DFT results

formula & space group & case & method & E$_{vac}$ − E$_{VBM}$ [eV] \\
\hline
Y$_{2}$N (0001) & R$\bar{3}$m & - & DFT (r2SCAN) & 3.79 \\
Sc$_{3}$YO$_{6}$ (30$\bar{1}$) & P2$_{1}$/m & - & DFT (r2SCAN) & 6.22 \\
YLa$_{3}$O$_{6}$ (21$\bar{3}$4) & R$\bar{3}$ & - & DFT (r2SCAN) & 4.26 \\
Zn2Sn2As3N & C2 & (001) surface & DFT (r2SCAN) & 5.02 \\